tetragonal VHf₄C₅ in No. 139 by rev-vdW-DF2 → density of states within about 0.4 eV of the Fermi level 0.307 states/eV per atom
orthorhombic MoReV₂S₈ in No. 25, neutral oxygen interstitial, 24-atom cell by rVV10 → density of states within about 0.4 eV of the Fermi level 0.356 states/eV per atom
monoclinic Al₆Ir₅ in No. 12, substitutional tin impurity at the aluminum site (12-fold site), 1 in 18 by r2SCAN → density of states within about 0.4 eV of the Fermi level 0.242 states/eV per atom
trigonal AlHf₃CN in No. 164 by HSE12 (remark: doubtful: the average over energy may be far from the value at the Fermi level itself, and can even change the other way) → density of states within about 0.4 eV of the Fermi level 0.262 states/eV per atom
SrZn11 in I41/amd by r2SCAN → density of states within about 0.4 eV of the Fermi level 0.181 states/eV per atom
MgRh6SiAs3 in P-6m2 by r2SCAN-L → density of states within about 0.4 eV of the Fermi level 0.466 states/eV per atom
rhombohedral Ti₃LiO₆ in No. 146 by PBEsol → density of states within about 0.4 eV of the Fermi level 0.448 states/eV per atom, spin polarisation near the Fermi level 26.87 %, largest spin moment on one atom 0.286 μB
monoclinic Sc₄PAsSb₂ in No. 10, substitutional tin impurity at the arsenic site, 1 in 4 by HSE06 → density of states within about 0.4 eV of the Fermi level 0.171 states/eV per atom
Ti7TaC4 in R3m, neutral Ti vacancy (site 3 of 3), 24-atom cell by TM → density of states within about 0.4 eV of the Fermi level 0.593 states/eV per atom
tetragonal Ni₂ZrMg in No. 123 by PBEsol → density of states within about 0.4 eV of the Fermi level 0.741 states/eV per atom
L12 GaFe₃ in No. 221, substitutional molybdenum impurity at the gallium site, 1 in 8 by SOGGA (remark: doubtful) → density of states within about 0.4 eV of the Fermi level 0.778 states/eV per atom, spin polarisation near the Fermi level -25.58 %, net spin moment of the cell 51.41 μB, largest spin moment on one atom 2.263 μB
monoclinic Co₅IrSc₆ in No. 12, substitutional platinum impurity at the cobalt site (site 1 of 3), 1 in 15 by LDA → density of states within about 0.4 eV of the Fermi level 0.544 states/eV per atom
tetragonal AlNi₅As in No. 123 by HLE17 → density of states within about 0.4 eV of the Fermi level 0.326 states/eV per atom
Zr6NO2 in Pnnm by PBEsol → density of states within about 0.4 eV of the Fermi level 0.596 states/eV per atom
Y6AsN2S2 in C2/m by r2SCAN+D3(BJ) → density of states within about 0.4 eV of the Fermi level 0.359 states/eV per atom
GeSi6C6Sn in Cm, neutral Li interstitial, 42-atom cell by r2SCAN+SOC → density of states within about 0.4 eV of the Fermi level 0.102 states/eV per atom
tetragonal Nb₅Se₄ in No. 87, substitutional sulfur impurity at the selenium site, 1 in 12 by LDA → density of states within about 0.4 eV of the Fermi level 0.564 states/eV per atom
ZnIrF6 in R-3, neutral Cu interstitial, 32-atom cell by PBEsol → density of states within about 0.4 eV of the Fermi level 0.671 states/eV per atom, spin polarisation near the Fermi level -39.67 %, net spin moment of the cell 2.999 μB, largest spin moment on one atom 0.418 μB
D019 Co₃W, substitutional bismuth impurity at the cobalt site, 1 in 18 by PBEsol → density of states within about 0.4 eV of the Fermi level 0.941 states/eV per atom, net spin moment of the cell 0.000 μB, largest spin moment on one atom 0.000 μB
rhombohedral GaCoV₃Se₈ in No. 160, neutral selenium vacancy defect (next to 1 Ga and 3 V), 26-atom cell by PBEsol → density of states within about 0.4 eV of the Fermi level 0.493 states/eV per atom, spin polarisation near the Fermi level -7.58 %, net spin moment of the cell 5.592 μB, largest spin moment on one atom 1.311 μB
rhombohedral Zn₄Sc₂MgCa in No. 166, neutral scandium antisite on the zinc site (next to 3 Ca, 1 Mg, 4 Sc and 6 Zn), 32-atom cell by LDA → density of states within about 0.4 eV of the Fermi level 0.672 states/eV per atom
orthorhombic SnGa₃Au₄Ba₂ in No. 21, substitutional indium impurity at the gold site (site 2 of 3), 1 in 12 by HISS → density of states within about 0.4 eV of the Fermi level 0.385 states/eV per atom
rhombohedral BiLa₂Te in No. 166, substitutional phosphorus impurity at the tellurium site, 1 in 7 by r2SCAN+SOC → density of states within about 0.4 eV of the Fermi level 0.446 states/eV per atom
rhombohedral Ag₂Sr₃ in No. 148, neutral strontium vacancy defect (14-fold site), 30-atom cell by vdW-DF-C09 → density of states within about 0.4 eV of the Fermi level 0.645 states/eV per atom